Calculated properties

the Σ3 (111)[1-10] symmetric tilt grain boundary in bcc W / r²SCAN / shortest W-W distance 2.49 Å